First-principles data

formation of RhH(CH<sub>2</sub>CHCH<sub>2</sub>)(CH<sub>3</sub>O)(CO) from Rh(CH<sub>2</sub>CHCH<sub>2</sub>)(CO) and CH<sub>3</sub>OH by gas-phase oxidative addition
functional: ωB97M-V//ωB97X-D3(BJ)
remark: this method missed its lab check on activation energies
H(TS) − H(separated reactants) at 298 K on the singlet (S = 0) surface: 45.2 kJ mol⁻¹

gas-phase reaction WCl5 + SiH3OH → W(OSiH3)Cl4 + HCl, second reactant: a molecular model of a lone silanol, in its smallest model; surface modeled: silica
functional: ωB97M-V//ωB97X-D3(BJ)
remark: not checked against measurements; strong spin-orbit coupling is left out
enthalpy of activation at 298 K (doublet pathway, from separated reactants): -7.8 kJ mol⁻¹

gas-phase reaction MoCp2 + SiH(OSiH3)3 → MoH(Si(OSiH3)3)Cp2, second reactant: a molecular model of a hydride; surface modeled: silica
functional: PW6B95-D3(BJ)//ωB97X-D3(BJ)
remark: not checked against measurements
activation enthalpy at 298 K relative to the separated reactants on the triplet surface: 2.0 kJ mol⁻¹

reaction Rh(hfac)(CO)<sub>2</sub> + HCOOH → Rh(HCOO)(CO)<sub>2</sub> + Hhfac in the gas phase, Hhfac: hexafluoroacetylacetone (enol), hfac: hexafluoroacetylacetonate
functional: PW6B95-D3(BJ)//ωB97X-D3(BJ)
remark: the same calculation in ωB97M-V missed its lab check on activation energies; the saddle lies below the separated products; part of the path wasn't followed, so the barrier may be higher
H(TS) − H(separated reactants) at 298 K on the singlet (S = 0) surface: 21.2 kJ mol⁻¹

gas-phase protolysis WH2Cp2 + H2O2 → WH(OOH)Cp2 + H2
functional: r²SCAN-D4//ωB97X-D3(BJ)
remark: the same calculation in ωB97M-V missed its lab check on activation energies
H(TS) − H(separated reactants) at 298 K on the singlet (S = 0) surface: 171.7 kJ mol⁻¹

gas-phase formation of WH<sub>2</sub>(O)F<sub>2</sub> and AlH<sub>2</sub>F from WH(O)F<sub>3</sub> and AlH<sub>3</sub> via ligand exchange
functional: ωB97M-V//ωB97X-D3(BJ) (ωB97X-V for some structures)
remark: not checked against measurements; the saddle lies below the separated products
H(TS) − H(separated reactants) at 298 K on the singlet (S = 0) surface: -86.9 kJ mol⁻¹

formation of PtH(CH<sub>3</sub>)<sub>2</sub>(OH)(CO)<sub>2</sub> from Pt(CH<sub>3</sub>)<sub>2</sub>(CO)<sub>2</sub> and H<sub>2</sub>O by gas-phase oxidative addition
functional: PBE0-D3(BJ)//ωB97X-D3(BJ)
remark: the same calculation in ωB97M-V missed its lab check on activation energies
H(TS) − H(separated reactants) at 298 K on the singlet (S = 0) surface: 277.9 kJ mol⁻¹

gas-phase silylation MnCp2 + SiH4 → Mn(SiH3)Cp + CpH
functional: PBE0-D3(BJ)//ωB97X-D3(BJ)
remark: not checked against measurements; a ground state's spin is unsure
activation enthalpy at 298 K (from separated reactants, sextet path): 109.8 kJ/mol